DFT results

Calculations on Ti2Hf3Nb2C7 (space group #44) with DFT (PBEsol) yield a maximum distance from C to its first-shell neighbors of 2.294 angstrom.

Calculations on Ti2ZrMoC4 (space group C2/m) (+0.75% biaxial strain in the (001) plane) with r2SCAN meta-GGA yield a maximum distance from C to its first-shell neighbors of 2.283 angstrom and an ε⊥ (normal to the (001) plane) of -0.387 %.

With DFT (PBE), we obtain for CrCTe (space group #31) (+2% biaxial strain parallel to (010)) a maximum distance from C to its first-shell neighbors of 2.185 angstrom and an ε⊥ (normal to the (010) plane) of -1.584 %.

With r2SCAN meta-GGA, we obtain for Si8C3Ge5 (space group #6) (under 4 GPa pressure) a maximum distance from C to its first-shell neighbors of 2.134 angstrom and a volume change of -3.784 %.

With DFT (PBEsol), we obtain for GeSiC (space group #44) (-1% biaxial strain parallel to (001)) a maximum distance from C to its first-shell neighbors of 2.026 angstrom and an ε⊥ (normal to the (001) plane) of 0.973 %.

With DFT (PBEsol), we obtain for ordered Sn0.5Si1.5GeC (space group #8) (ε_[001] = +1%, uniaxial) a maximum distance from C to its first-shell neighbors of 2.226 angstrom and an avg. transverse strain εT of -0.279 %.

Calculations on ZrVC2 (space group #12) (ε_[100] = -0.8%, uniaxial) with r2SCAN meta-GGA yield a maximum distance from C to its first-shell neighbors of 2.345 angstrom and an avg. transverse strain εT of 0.241 %.

With DFT (PBEsol), we obtain for W8SiCN6 (space group #42) a maximum distance from C to its first-shell neighbors of 2.377 angstrom.